DFT results

La2LuNiAl3Ge2 in Amm2 was studied in DFT (PBEsol), where its enthalpy of formation equals -0.70 eV/atom.